Calculated properties

TiSiCO6 (P2) by PBEsol → cell volume per atom 13.4 Å³ per atom
Al2PAs (R3m) by LDA → cell volume per atom 21.3 Å³ per atom
CoNiAl2 (P4/mmm) by r²SCAN (remark: doubtful) → cell volume per atom 11.7 Å³ per atom
PdPtSe2S2 (P-1) by rev-vdW-DF2 → cell volume per atom 21.1 Å³ per atom
Zn4S3O (P-43m) by PBEsol → cell volume per atom 17.1 Å³ per atom
Si2CGe (R3m) by PET-OMAD-S (machine-learned potential) → cell volume per atom 15.0 Å³ per atom
InAlSb2 (I-42d) by PET-OMat-S (machine-learned potential) → cell volume per atom 33.2 Å³ per atom
Ga5AlSb2As4 (P1) by r²SCAN → cell volume per atom 24.7 Å³ per atom